Simulation summary

Within r2SCAN+rVV10, HgBeTe2(210) [#33] is found to have a surface energy of 0.34 J/m2.

Within r2SCAN meta-GGA, InTaO3(111) [#227] is found to have a surface energy of 1.03 J/m2.

Ba3LaTi4O12 [#229] was studied in r2SCAN meta-GGA, where its bulk modulus equals 187 GPa.

Ge2Nb2N5 [#194] was studied in r2SCAN meta-GGA, where its shear modulus equals 76 GPa and its Young's modulus equals 184 GPa.

Within r2SCAN+rVV10, In3Se4 [#166] is found to have a ratio of the second-greatest to the greatest of the three principal plasma energies of 1, a share of sunlight that a flat surface absorbs of 62 %, a transmittance of daylight through a film 200 nm thick of 4 %, a plasmonic quality −ε1/ε2 at 555 nm of 0.00, a reflectance at 555 nm of 29 % and a contrast of the reflectance between polarisations at 555 nm of 4 points.

SrCaVMoO6 [#4] (wavelength: 633, thickness: 10) was studied in r2SCAN, for the best-conducting or the mean polarisation, where its energy of the lowest plasmon for the best-conducting or the mean polarisation equals 1.97 eV.

Within r2SCAN meta-GGA, Dy2Ni2PbSb(112) [#115] (spin-restricted) is found to have a work function of 3.66 eV.

KSr2Ir [#166] was studied in r2SCAN+rVV10, where its magnetic moment equals 0.00 μB/atom.